Calculated properties

Task: estimate the PBE+D3(BJ) result for ordered Ge0.75Si0.25O2 in R-3 (+0.8% uniaxial strain along [1-100]).
Answer: computed smallest direct gap 1.593 eV